DFT results

[LDA] Ti2S3Se [Pm] (remark: doubtful: it includes the strain energy of another functional's geometry): formation energy = -1.5 eV/atom
[PET-OMat-S (machine-learned potential)] uranium trisilicide [Pm-3m] (remark: without LO-TO splitting): highest zone-center phonon frequency = 334 cm-1
[PET-OMat-S (machine-learned potential)] Na2Li2MoO4 [C2/m] (remark: without LO-TO splitting): highest zone-center phonon frequency = 611 cm-1
[N12] C4H4TlI3N2 [P-1], uniaxially strained by -0.75% along [010]: theoretical smallest direct gap = 1.841 eV